Calculated properties

ZnAg<sub>4</sub>Y (space group C2/m) | r²SCAN | real part of the dielectric function at 633 nm -7.5 | absorptive part ε<sub>2</sub> of the complex permittivity for 633 nm light 18
ZnFeCr<sub>2</sub>N (space group P4/mmm) | r²SCAN | real part of the dielectric function at 633 nm 0.70 | absorptive part ε<sub>2</sub> of the complex permittivity for 633 nm light 18
Fe5Pt (space group Cmmm) | r²SCAN | real part of the dielectric function at 633 nm -5.5 | absorptive part ε<sub>2</sub> of the complex permittivity for 633 nm light 20
Pd<sub>4</sub>BaB (space group P6/mmm) | r²SCAN | real part of the dielectric function at 633 nm 3.0 | absorptive part ε<sub>2</sub> of the complex permittivity for 633 nm light 14
Ba<sub>2</sub>LuCmO<sub>6</sub> (space group Fm-3m) | r²SCAN | real part of the dielectric function at 633 nm 2.0 | absorptive part ε<sub>2</sub> of the complex permittivity for 633 nm light 1.5
Bi<sub>2</sub>AuY (space group P4/nmm) | r2SCAN+rVV10 | real part of the dielectric function at 633 nm -7.7 | absorptive part ε<sub>2</sub> of the complex permittivity for 633 nm light 30
Sc<sub>3</sub>SbPO (space group P2<sub>1</sub>/m) | r²SCAN | real part of the dielectric function at 633 nm 9.6 | absorptive part ε<sub>2</sub> of the complex permittivity for 633 nm light 7.4
Mg6NiAg5 (space group Immm) | r²SCAN | real part of the dielectric function at 633 nm -12 | absorptive part ε<sub>2</sub> of the complex permittivity for 633 nm light 18
Zn<sub>3</sub>PtBa (space group Cmcm) | r²SCAN | real part of the dielectric function at 633 nm -9.3 | absorptive part ε<sub>2</sub> of the complex permittivity for 633 nm light 12
TiCaSe<sub>3</sub> (space group P6<sub>3</sub>/mmc) | r2SCAN+rVV10 | real part of the dielectric function at 633 nm 4.0 | absorptive part ε<sub>2</sub> of the complex permittivity for 633 nm light 8.3
Rh<sub>2</sub>FeNb (space group P4/mmm) | r²SCAN | real part of the dielectric function at 633 nm 16 | absorptive part ε<sub>2</sub> of the complex permittivity for 633 nm light 49
AuGe<sub>3</sub>Te<sub>4</sub> (space group Imm2) | r2SCAN+rVV10 | real part of the dielectric function at 633 nm -25 | absorptive part ε<sub>2</sub> of the complex permittivity for 633 nm light 39